{"formula": "CoAuP", "sg": "P4/nmm", "xc": "PBEsol", "density of states within about 0.2 eV of the Fermi level [states/eV per atom]": 0.987}
{"formula": "ScAl5N6", "sg": "P31m", "xc": "RPA@r2SCAN", "energy of formation [eV/atom]": -1.60}
{"formula": "chalcopyrite CdSnAs2", "sg": "I-42d", "case": "-1.5% biaxial strain in the (100) plane, other dimensions held", "xc": "PBEsol", "theoretical band gap [eV]": 0.00, "observed": "unstrained CdSnAs2 (chalcopyrite, I-42d): band gap = 0.26 eV"}
{"formula": "La2TiNbGe2", "sg": "P-4m2", "case": "ε_biax = +1% in the (001) plane", "xc": "HISS", "density of states within about 0.2 eV of the Fermi level [states/eV per atom]": 0.512, "energy relative to the unstrained cell [meV/atom]": 2.843, "mean in-plane stress, positive in tension [GPa]": 1.723}
{"formula": "HfCu2", "sg": "P6/mmm", "case": "ε_biax = +1.5% in the (0001) plane", "xc": "PET-OMat-S (machine-learned potential)", "lowest optical phonon at the zone centre (negative if imaginary) [cm⁻¹]": 106.6}
{"formula": "MoTaAlC", "sg": "P-6m2", "xc": "MACE-MPA-0 (machine-learned potential)", "elastic constant C44 [GPa]": 110.8, "Poisson's ratio (Hill average)": 0.274, "longitudinal speed of sound in a polycrystal [km/s]": 5.775, "transverse speed of sound in a polycrystal [km/s]": 3.223, "elastic Debye temperature [K]": 445.0}
{"formula": "BaPt3Ga4", "sg": "P4/mmm", "xc": "PET-OMAD-S (machine-learned potential)", "shear modulus (Hill average) [GPa]": 20.55, "Young's modulus (Hill average) [GPa]": 57.49, "elastic constant C11 [GPa]": 140.7, "elastic constant C12 [GPa]": 64.41, "elastic constant C13 [GPa]": 81.18, "elastic constant C33 [GPa]": 115.3}
{"formula": "tetragonal zircon BiVO4", "sg": "I4_1/amd", "xc": "HSE06", "theoretical band gap [eV]": 3.73}
{"formula": "Ca2AlTaO6", "sg": "R-3", "xc": "SevenNet-0 (machine-learned potential)", "elastic constant C11 [GPa]": 297.7, "elastic constant C12 [GPa]": 149.6, "elastic constant C13 [GPa]": 95.22, "elastic constant C33 [GPa]": 275.3, "elastic constant C44 [GPa]": -38.02}
{"formula": "Pb2Fe2OS2F2", "sg": "I4/mmm", "case": "-3% biaxial strain in the (001) plane, other dimensions held", "xc": "PET-OMat-S (machine-learned potential)", "energy relative to the unstrained cell [meV/atom]": 22.14, "mean in-plane stress, positive in tension [GPa]": -7.309}
{"formula": "Au2AlAsS4", "sg": "P1", "xc": "r2SCAN", "remark": "doubtful: it relaxed to a cell whose proportions differ from the given one's by over 8%", "mean electronic relative permittivity": 6.001, "long-wavelength refractive index (mean over directions)": 2.450}
{"formula": "Sr2IrNiO6", "sg": "I4/m", "xc": "HSE06", "volume [Å³/atom]": 12.1}
{"formula": "TiNbRu3Ag", "sg": "Amm2", "xc": "SCAN", "remark": "doubtful: it includes the strain energy of another functional's geometry", "energy of formation [eV/atom]": -0.24}
{"formula": "CsLuCdBr6", "sg": "P312", "xc": "PBEsol", "volume [Å³/atom]": 39.0}
{"formula": "ordered Sn0.25Si0.25Ge0.5", "sg": "P-4m2", "case": "at 0.5 GPa", "xc": "PBEsol", "volume [Å³/atom]": 24.4}
{"formula": "Sn2Si3C3", "sg": "Pm", "case": "+0.5% biaxial strain in the (100) plane", "xc": "PBEsol", "theoretical band gap [eV]": 0.00}
{"formula": "cubic spinel ZnGa2O4", "xc": "r2SCAN+rVV10", "energy of formation [eV/atom]": -2.07}
{"formula": "2H-Au", "case": "+1% [11-20] uniaxial strain", "xc": "LDA", "lowest optical phonon at the zone centre (negative if imaginary) [cm⁻¹]": 37.70}
{"formula": "MgScPt", "sg": "Cmcm", "xc": "PET-OMat-S (machine-learned potential)", "volume [Å³/atom]": 18.9}
{"formula": "Zn5Cu4", "sg": "I4/mmm", "case": "cell parameters taken from Au5Cu4", "xc": "r2SCAN", "density of states within about 0.2 eV of the Fermi level [states/eV per atom]": 0.243}
{"formula": "AuIrS2", "sg": "R-3m", "xc": "r2SCAN", "volume [Å³/atom]": 19.2}
{"formula": "SrAl2S4", "sg": "I422", "xc": "HSE06", "lowest optical phonon at the zone centre (negative if imaginary) [cm⁻¹]": 61.26}
{"formula": "CdZnSn2Sb4", "sg": "I-4", "case": "at 4.5 GPa", "xc": "r2SCAN", "remark": "without LO-TO splitting", "top optical phonon [cm-1]": 216}
{"formula": "IrRh2Zn", "sg": "Cmmm", "xc": "HSE06", "volume [Å³/atom]": 13.6}